Computed values

According to r²SCAN, Zn2Rh4FeMg [P4/mmm] has a magnetic moment per atom of 0.0 Bohr magnetons per atom. At the r2SCAN+rVV10 level, Ce4Sb3 [I-43d] shows an average QTAIM atomic volume of Ce of 24.7 Å³ and an average QTAIM atomic volume of Sb of 40.3 Å³. According to r²SCAN, Al4Ca [I4/mmm] has an Al–Al nearest-neighbor distance of 2.55 Å and a shortest Ca–Al distance of 3.32 Å. According to r²SCAN, PtEuAs [I41md] has a shear modulus G of 36.1 GPa, an elastic modulus of 96.4 GPa, a Poisson's ratio of 0.33, a density ρ of 10.5 g/cm³, a bulk modulus of 94.2 GPa and an AU of 0.14. According to r²SCAN, ZrLaGe [I4/mmm] has a real part of the dielectric constant at a wavelength of 633 nm of 2.7 and an imaginary relative permittivity (2nk) at 633 nm of 17. At the r2SCAN+rVV10 level, Al2AgKBr8 [P-3] shows a me* of 0.36 m_e. According to r²SCAN, Zn5Au4La2 [Fmmm] has an unscreened Drude plasma energy of 3.47 eV, a lowest principal unscreened plasma frequency of 2.84 eV, a lowest plasmon frequency of 11.29 eV, a −ε′/ε″ (633 nm) of 0.25, a solar absorptance at zero transmittance of 38 % and a luminous transmittance T_lum for a 10 nm thin film of 28 %. At the r²SCAN level, Rh2AgS4 [Fd-3m] shows a 4d orbital population per Ag atom (occupied states) of 9.7, a mean energy of the filled silver 4d states measured from the Fermi level of -3.92 eV, a 4d orbital population per Rh atom (occupied states) of 7.8, a mean energy of the filled rhodium 4d states measured from the Fermi level of -2.68 eV, a 3p orbital population per S atom (occupied states) of 4.5 and a mean energy of the filled sulfur 3p states measured from the Fermi level of -3.69 eV. According to HSE06, Ra2CuO6H6 [P21/c] has a largest absolute integrated magnetization in any Cu atomic sphere of 0.74 Bohr magnetons. At the r2SCAN with spin–orbit coupling level, C12H6N2O4Pb [Pmn21] shows a spin splitting of the valence band of 0.00 meV and a conduction-band spin splitting of 0.00 meV. At the r²SCAN level, Mg6SrGe2 [P4/mmm] shows a ρ × λ (worst axis) of 20.2 ×10⁻¹⁶ Ω m². According to r²SCAN, Ti4N3 [C2/m] has a shortest Ti–N distance of 2.04 Å. According to r²SCAN, Co3Mn5 [Cmmm] has a Mn 3d partial density of states at the Fermi level per eV per Mn atom of 0.19 and a Co 3d partial density of states at the Fermi level per eV per Co atom of 0.17. At the r²SCAN level, Cu2Pt8Pd [C2/m] shows a 4d orbital population per Pd atom (occupied states) of 9.2, a mean energy of the filled palladium 4d states measured from the Fermi level of -2.88 eV, a 5d orbital population per Pt atom (occupied states) of 9.0, a mean energy of the filled platinum 5d states measured from the Fermi level of -3.33 eV, a 3d orbital population per Cu atom (occupied states) of 9.7 and a mean energy of the filled copper 3d states measured from the Fermi level of -2.28 eV. At the r2SCAN+U shifted to the HSE06 gap level, Mn2NbV3O12 [C2/m] shows a n(0) of 2.37, an optical dielectric constant of 5.62, a real refractive index (589 nm) of 2.56, a long-wavelength Δn of 0.253, a birefringence at 589 nm of 0.336 and an energy at which direct absorption first reaches 1 per micrometre of 2.38 eV. According to r²SCAN, Ga4IrRh3Y2 [P-4m2] has a ħω_p of 4.20 eV, an rms electron group velocity at EF of 5.24 ×10⁵ m/s, a resistivity–mean free path product (ρλ) of 15.2 ×10⁻¹⁶ Ω m², a plasma frequency along the direction where it is lowest of 3.37 eV, a ħω_p (max) of 4.56 eV and a ρ0λ along the best axis of 12.8 ×10⁻¹⁶ Ω m².